Simulation summary

1. hydroxylated α-Al2O3(0001) with 15.3 bridging OH/nm², reaction Fe(CO)5 → Fe(CO)4* + CO (neutral ligand's displacement), 1.37 nm² cell: transition-state theory on HSE06-D3(BJ)//r²SCAN+rVV10 (remark: not checked against measurements) log rate (base 10, s⁻¹ per free site) with the gas at 1 Torr as the initial state, at 100 °C -13.4, log rate (base 10, s⁻¹ per free site) with the gas at 1 Torr as the initial state, at 200 °C -10.2, log rate (base 10, s⁻¹ per free site) with the gas at 1 Torr as the initial state, at 300 °C -8.1, log rate (base 10, s⁻¹ per free site) with the gas at 1 Torr as the initial state, at 400 °C -6.6, log10 k (s⁻¹) for barrier crossing from the adsorbed state, 100 °C -10.0, log10 k (s⁻¹) for barrier crossing from the adsorbed state, 200 °C -5.0
2. cubic Sc2O3 (Ia-3), Ar_i: r²SCAN Bader charge on Ar for defect charge state q = 0 -0.05 e, Bader charge on Ar for defect charge state q = -1 -0.05 e
3. pristine C54 TiSi2(001), O atom (bonded to 2 Si and Ti of the surface) of reacted Mo(CO)6 (split into C6MoO5 (on Si and Ti) and O (on Si and Ti)), coverage 0.64 per nm²: PBEsol ΔSCF on r²SCAN+rVV10 geometries (remark: its lab check passed, but had no case like this; the thin slab distorts; the surface is metastable, as it has a lower form; other products may be lower) O 1s core-level binding energy relative to E_F (calibrated against one experimental peak) 531.55 eV
4. amorphous In-Ga oxide (In:Ga = 3:1), O atom (bonded to 4 In; 2.91 Å from the defect) at interstitial H (charge -1; as H on metal; nearest metals In at 1.8 Å, In at 1.9 Å, Ga at 2.8 Å, In at 3.1 Å and In at 3.4 Å): r²SCAN (remark: not checked against measurements; a learned potential made the glass; usually not the lowest form at this charge; without the cell's charged background, about 0.2 eV higher per unit of positive charge; with the core hole its sign may differ) initial-state ΔBE(O 1s) vs. the O mean in the defect-free film -0.25 eV, O 1s BE shift (initial state only, same atom, defective minus pristine) 0.04 eV